Simulation summary

Q: What does PBEsol give for ordered Zr0.5Hf0.5N [P-6m2]?
A: The formation energy per atom is -1.93 eV/atom.

Task: estimate the MACE-MPA-0 (machine-learned potential) result for VSnS4 [P-3m1] (remark: doubtful: it includes the strain energy of another functional's geometry).
Answer: formation energy per atom -0.49 eV/atom

Q: What does PBEsol give for B2 nickel monosilicide (remark: doubtful: it includes the strain energy of another functional's geometry)?
A: The formation energy per atom is -0.36 eV/atom.
In experiments on NiSi (Pnma), the formation enthalpy is -20.6 kcal/mol (298 K).

Task: estimate the LDA result for GeSi5 [P31m] (remark: doubtful: it includes the strain energy of another functional's geometry).
Answer: formation energy per atom 0.03 eV/atom

Q: What does PW91 give for SnHfTe2Se2 [C2]?
A: The formation energy per atom is -0.46 eV/atom.

Task: estimate the revPBE result for Ga3AsBi2 [P3m1].
Answer: formation energy per atom -0.09 eV/atom

Task: estimate the PBE result for Ti3FeCo8 [P63mc].
Answer: formation energy per atom -0.21 eV/atom

Task: estimate the PBE result for Sn6Fe6Dy [Cmcm].
Answer: formation energy per atom -0.11 eV/atom

Task: estimate the revPBE result for a 2D sheet of Ga3TeSeS (remark: doubtful: it includes the strain energy of another functional's geometry).
Answer: formation energy per atom -0.51 eV/atom

Q: What does PBE+U give for Mn8CoCd3O16 [C222]?
A: The formation energy per atom is -1.86 eV/atom.

Task: estimate the MACE-MPA-0 (machine-learned potential) result for CdAg2SiSe4 [Ama2].
Answer: formation energy per atom -0.38 eV/atom

Task: estimate the vdW-DF result for AgNaGeO3 [Pmm2] (remark: doubtful: it includes the strain energy of another functional's geometry).
Answer: formation energy per atom -1.28 eV/atom

Q: What does r²SCAN+D3(BJ)-ATM give for Al2NP [P3m1]?
A: The formation energy per atom is -0.57 eV/atom.

Task: estimate the PBE result for SnPdCu [I4/mmm].
Answer: formation energy per atom -0.26 eV/atom

Task: estimate the PBEsol result for NaLaTi2O6 [Fm-3m].
Answer: formation energy per atom -3.11 eV/atom

Task: estimate the PBE result for Fe3PtNi3 [R3m].
Answer: formation energy per atom 0.01 eV/atom